DFT results

crystal	space group	case	measured	theory	remark	E_surf [J/m²]
GeSiW (110)	#107	9.2 Å film	-	PET-OMat-S (machine-learned potential)	-	1.72
CHf₄N (100)	#65	7.6 Å film	-	PBE	-	2.38
CdSe₂Zn (112̄0)	#156	8.4 Å film	-	PBEsol	doubtful: it includes the strain energy of another functional's geometry	0.29
As₂CdSrZn (112̄0)	#156	4.3 Å film	-	PBE	doubtful: it includes the strain energy of another functional's geometry	0.50
Al₈TaTi (110)	#10	7.6 Å film	-	CHGNet 0.3.0 (machine-learned potential)	-	0.91
orthorhombic lanthanum tantalate (010)	-	7.3 Å film	-	MACE-MPA-0 (machine-learned potential)	-	0.68
CaAl2Si2-type As₂BaCd₂ (101̄1)	-	10.6 Å film	-	r2SCAN	doubtful: it includes the strain energy of another functional's geometry	0.39
O₄TiW (010)	#65	6.9 Å film	-	PBEsol	-	0.86
As₅Ga₄In (100)	#82	9.1 Å film	-	r2SCAN	doubtful: it includes the strain energy of another functional's geometry	1.06
rutile tungsten dioxide (100)	#136	12.4 Å film	-	r²SCAN+rVV10	doubtful: it includes the strain energy of another functional's geometry	2.15
GaAlN2	Pmn21	(100) surface, 7.9 Å film	-	PBEsol	-	2.15
Al2O3	R3m	(11-20) surface, 6.0 Å film	Al2O3 (phase not stated): mean surface energy = 0.905 J/m² (polycrystal)	rigid-ion Morse (force field)	-	2.31